Computed values

Zr-Au-In compound Zr₄AuIn₃ in P4/mmm, (110)-oriented surface, 8.8 Å film; GGA-PBEsol; work function 3.92 eV